Simulation summary

tetragonal UZrSi (#129)
functional: r²SCAN
net spin moment: 0.2 μB per atom